First-principles data

compound & symmetry & functional & bulk modulus [GPa] \\
\hline
MnSiAs2O6 & P-1 & r2SCAN+U & 29 \\